Simulation summary

With LAK on r2SCAN geometries, we obtain for bulk ZnO (P63mc) in which titanium occupies 6.25% of the zinc positions (impurity density 2.6×10²¹ cm⁻³) (neutral dopants repeated periodically, r2SCAN lattice constants of the undoped host, site symmetry m (Cs), SOC neglected) (remark: not checked against measurements; another form is close in energy, and other methods may prefer it) a mean energy of the minority-spin Ti d level in the conduction band above the valence band edge of 4.27 eV, a lowest energy of the minority-spin Ti d-like level lying in the conduction band, measured from the valence-band maximum of 3.94 eV, a maximum energy of the minority-spin Ti d level within the conduction band above the VBM of 4.54 eV, a filling of the minority-spin CB level with Ti d character of 0.0 % and a fraction on the titanium atom of the minority-spin Ti d level in the conduction band of 75 %.